roquesite (copper indium disulfide), Se replacing In (Se_In), sublattice concentration 1/8
functional: r²SCAN
ΔE_sub: 3.46 eV

tetragonal Mg₃TiNi₄ (space group No. 123), Ag replacing Ni (Ag_Ni) (9-fold site), sublattice concentration 1/16
functional: r2SCAN+rVV10
ΔE_sub: 0.88 eV

stannite Cu₂ZnSiTe₄ (space group No. 121), Sn replacing Zn (Sn_Zn), sublattice concentration 1/4
functional: GGA-PBEsol
ΔE_sub: 1.36 eV

monoclinic Y₃Ag₂Al₇ (space group No. 12), Zn replacing Al (Zn_Al) (6-fold site), sublattice concentration 1/21
functional: GGA-PBEsol
ΔE_sub: 0.21 eV

Hf₃SnSe₆Te₂, Br replacing Te (Br_Te) (next to 3 Hf) in a sheet, sublattice concentration 1/6
functional: r2SCAN+rVV10
remark: doubtful: it includes the strain energy of another functional's geometry
ΔE_sub: -1.50 eV

trigonal ZrSSe (space group No. 156), As replacing Se (As_Se) (site 5 of 5), sublattice concentration 1/15
functional: r2SCAN+D3(BJ)
ΔE_sub: 2.34 eV

tetragonal ordered NbW₀.₂₅Mo₀.₇₅ (space group No. 123), Mn replacing Mo (Mn_Mo) (site 1 of 2), sublattice concentration 1/12
functional: PET-OMat-S (machine-learned potential)
ΔE_sub: 0.15 eV

orthorhombic PdAgO₃ (space group No. 65), C replacing O (C_O) (3-fold site), sublattice concentration 1/18
functional: GGA-PBEsol
ΔE_sub: 3.56 eV

monoclinic RhCo₃PtAg (space group No. 8), In replacing Ag (In_Ag), sublattice concentration 1/6
functional: GGA-PBEsol
ΔE_sub: -0.76 eV

monoclinic Zn₇S₄Se₃ (space group No. 8), Al replacing Zn (Al_Zn) (site 4 of 7), sublattice concentration 1/14
functional: HSE
remark: doubtful: the cell, or its vacuum, may be too small for this result
ΔE_sub: 1.52 eV

trigonal HfOsP (space group No. 157), As replacing P (As_P) (next to 6 Hf and 3 Os), sublattice concentration 1/9
functional: GGA-PBEsol
ΔE_sub: 1.03 eV

trigonal BiSb₂Te₃ (space group No. 164), N replacing Te (N_Te) (next to 3 Sb), sublattice concentration 1/18
functional: LDA
remark: doubtful: it includes the strain energy of another functional's geometry
ΔE_sub: 2.25 eV

trigonal MoP (molybdenum monophosphide) (space group No. 156), Ta replacing Mo (Ta_Mo), sublattice concentration 1/18
functional: PET-MAD-S 1.6 (machine-learned potential)
ΔE_sub: -0.39 eV

LaY4In5 (space group P4/mmm), Hf substituting for Y (site 1 of 2), 1 in 16
functional: r²SCAN
ΔE_sub: 1.38 eV

chi-WCo₃, Nb replacing W (Nb_W), sublattice concentration 1/6
functional: r²SCAN
ΔE_sub: -0.58 eV

1T-palladium diselenide, Ni replacing Pd (Ni_Pd), sublattice concentration 1/9
functional: PET-OMat-S (machine-learned potential)
remark: doubtful: it includes the strain energy of another functional's geometry
ΔE_sub: 0.11 eV

trigonal ordered Ta₀.₅Nb₀.₅W₂ (space group No. 164), Pb replacing Ta (Pb_Ta), sublattice concentration 1/6
functional: r²SCAN
ΔE_sub: 3.10 eV

tetragonal Ba₂CoAgN (space group No. 123), Zn replacing Co (Zn_Co), sublattice concentration 1/6
functional: r²SCAN
remark: doubtful: the cells may differ in a second way, such as a distortion that only some of them made, so their differences needn't come from the stated change
ΔE_sub: 0.69 eV

tetragonal NbV₂Ga₂ (space group No. 127), Fe replacing vanadium (Fe_V), sublattice concentration 1/12
functional: r²SCAN
remark: doubtful: it includes the strain energy of another functional's geometry
ΔE_sub: 0.94 eV

trigonal Nb₂Si₃C₅ (space group No. 156), Ge replacing C (Ge_C) (site 3 of 5), sublattice concentration 1/20
functional: PET-MAD-S 1.6 (machine-learned potential)
ΔE_sub: 3.61 eV

rhombohedral Ta₂CoAl₃ (space group No. 166), W replacing Ta (W_Ta), sublattice concentration 1/8
functional: vdW-DF3-opt2
ΔE_sub: 0.36 eV

triclinic ZnIn₄Ga₅ (space group No. 1), Li replacing Ga (Li_Ga) (site 1 of 5), sublattice concentration 1/15
functional: r²SCAN
ΔE_sub: -0.64 eV

trigonal Ba₃LaSn₂O₉ (space group No. 164), Ga replacing Sn (Ga_Sn), sublattice concentration 1/4
functional: r2SCAN+SOC
ΔE_sub: 1.87 eV

monoclinic Hf₂N₂O (space group No. 11), As replacing N (As_N) (4-fold site), sublattice concentration 1/16
functional: HSE
ΔE_sub: 3.17 eV

tetragonal GeSe₂ (germanium(IV) selenide) (space group No. 122), Sn replacing Se (Sn_Se), sublattice concentration 1/32
functional: LDA
remark: doubtful: it includes the strain energy of another functional's geometry
ΔE_sub: 0.85 eV

trigonal ordered GaP₀.₃₇₅As₀.₂₅Sb₀.₃₇₅ (space group No. 156), Sn replacing Ga (Sn_Ga) (next to 1 P and 3 Sb), sublattice concentration 1/24
functional: HSE
ΔE_sub: 1.52 eV

TiTa6W (space group Pm-3), Mo substituting for W, 1 in 4
functional: GGA-PBEsol
ΔE_sub: -0.02 eV

Ba2SrSeO6 (space group Fm-3m), Br substituting for O, 1 in 24
functional: r2SCAN+D3(BJ)
remark: doubtful: it includes the strain energy of another functional's geometry
ΔE_sub: 4.15 eV

monoclinic In₃P₂Sb (space group No. 8), Pb replacing In (Pb_In) (site 6 of 6), sublattice concentration 1/18
functional: SevenNet-0 (machine-learned potential)
ΔE_sub: 0.71 eV

spinel mercury chromite, Zn replacing Hg (Zn_Hg), sublattice concentration 1/4
functional: GGA-PBEsol
ΔE_sub: -2.38 eV

AgCu4Zn8 (space group C2/m), In substituting for Zn (12-fold site), 1 in 16
functional: GGA-PBEsol
remark: doubtful
ΔE_sub: 0.49 eV

tetragonal Ag₃Al₅ (space group No. 115), Zn replacing Ag (Zn_Ag) (next to 4 Ag and 8 Al), sublattice concentration 1/12
functional: r²SCAN
ΔE_sub: 0.09 eV